Calculated properties

Within r2SCAN+rVV10, tetragonal Ag3Ba2Bi4In [P-4m2] is found to have a G-modulus of 14.1 GPa, an E of 38.7 GPa, a ν of 0.37, a crystal density of 8.53 g cm⁻³, a hydrostatic bulk modulus of 48.6 GPa and a Ranganathan–Ostoja-Starzewski anisotropy index of 0.78. beta1-AlCu3 was studied in r2SCAN, where its G-modulus equals 43.4 GPa, its ν equals 0.37, its crystal density equals 7.48 g cm⁻³, its hydrostatic bulk modulus equals 152 GPa, its Ranganathan–Ostoja-Starzewski anisotropy index equals 23 and its bulk/shear modulus ratio equals 3.51. Within r2SCAN, Sr2TmTaO6 [P21/c] is found to have a G-modulus of 85.9 GPa, an E of 218 GPa, a ν of 0.27, a crystal density of 7.47 g cm⁻³, a hydrostatic bulk modulus of 156 GPa and a Ranganathan–Ostoja-Starzewski anisotropy index of 0.09. Within r2SCAN+U, orthorhombic CoFeO8Sr4 [Cmmm] is found to have a G-modulus of 70.1 GPa, an E of 176 GPa, a ν of 0.26, a crystal density of 5.35 g cm⁻³, a hydrostatic bulk modulus of 121 GPa and a Ranganathan–Ostoja-Starzewski anisotropy index of 0.05. Within r2SCAN, tetragonal GaNi6Sn [P4/mmm] is found to have a G-modulus of 88.6 GPa, an E of 230 GPa, a ν of 0.30, a crystal density of 9.49 g cm⁻³, a hydrostatic bulk modulus of 193 GPa and a Ranganathan–Ostoja-Starzewski anisotropy index of 0.67. tetragonal FeIr6Mn [P4/mmm] was studied in r2SCAN, where its G-modulus equals 163 GPa, its E equals 413 GPa, its ν equals 0.27, its crystal density equals 18.9 g cm⁻³, its hydrostatic bulk modulus equals 295 GPa and its Ranganathan–Ostoja-Starzewski anisotropy index equals 0.56. Within r2SCAN+rVV10, CsAlTe3 [P21/c] is found to have a G-modulus of 5.6 GPa, an E of 14.7 GPa, a ν of 0.32, a crystal density of 4.59 g cm⁻³, a hydrostatic bulk modulus of 13.2 GPa and a Ranganathan–Ostoja-Starzewski anisotropy index of 2.1. Within r2SCAN+rVV10, monoclinic As2La4SSn [P2/m] is found to have a G-modulus of 37.5 GPa, an E of 94.6 GPa, a ν of 0.26, a crystal density of 5.94 g cm⁻³, a hydrostatic bulk modulus of 66.0 GPa and a Ranganathan–Ostoja-Starzewski anisotropy index of 1.2. Within r2SCAN, Mg6ZnAl [P-6m2] is found to have a G-modulus of 22.1 GPa, an E of 57.5 GPa, a ν of 0.30, a crystal density of 2.46 g cm⁻³, a hydrostatic bulk modulus of 47.8 GPa and a Ranganathan–Ostoja-Starzewski anisotropy index of 0.18. triclinic F12MnSb2 [P-1] was studied in r2SCAN+U+rVV10, where its G-modulus equals 15.2 GPa, its E equals 38.0 GPa, its ν equals 0.25, its crystal density equals 4.38 g cm⁻³, its hydrostatic bulk modulus equals 24.8 GPa and its Ranganathan–Ostoja-Starzewski anisotropy index equals 0.67. Ca(HSeO4)2·H2O [P21/c] was studied in r2SCAN+rVV10, where its G-modulus equals 23.6 GPa, its E equals 58.8 GPa, its ν equals 0.24, its crystal density equals 3.33 g cm⁻³, its hydrostatic bulk modulus equals 37.1 GPa and its Ranganathan–Ostoja-Starzewski anisotropy index equals 0.39. orthorhombic Al2Ba3Ga2 [Immm] was studied in r2SCAN, where its G-modulus equals 13.8 GPa, its E equals 35.5 GPa, its ν equals 0.29, its crystal density equals 4.25 g cm⁻³, its hydrostatic bulk modulus equals 26.9 GPa and its Ranganathan–Ostoja-Starzewski anisotropy index equals 2.4.